First-principles data

With r²SCAN+rVV10, we obtain for a surface Hf atom (bonded to 6 O, and to I of the adsorbate; 1.8 Å below the adsorbate-free surface's top heavy atom) beside the adsorbed product of the step O-H* + O-HfI3* → (O)2HfI2* + HI (earlier: HfI4 binds at O-H and loses I as HI) on hydroxylated m-HfO2(-111) with terminal and bridging OH coverages of 2.3 and 2.3 nm⁻² (surface coverage 0.76 nm⁻²) (remark: the product may have lower forms) a minimum Hf–O bond length of 2.03 angstrom, a longest Hf–O bond length of 2.27 angstrom and an interatomic distance of the Hf-I bond (substrate to adsorbate) of 3.21 angstrom.